{"formula": "FeNiLuO₄", "sg": "No. 160", "case": "ε_biax = +1.2% in the (0001) plane", "xc": "PBE", "remark": "doubtful", "magnetic moment [μ_B/atom]": 0.71}
{"formula": "PtFeSb", "sg": "No. 189", "case": "4 GPa", "xc": "vdW-DF", "magnetic moment [μ_B/atom]": 0.86}
{"formula": "SrCaRu2O6", "sg": "Imm2", "case": "+2% uniaxial strain along [100]", "xc": "r²SCAN", "magnetic moment [μ_B/atom]": 0.40}
{"formula": "Gd2FeRh5B2", "sg": "P4/mbm", "xc": "PBE+U", "magnetic moment [μ_B/atom]": 1.02}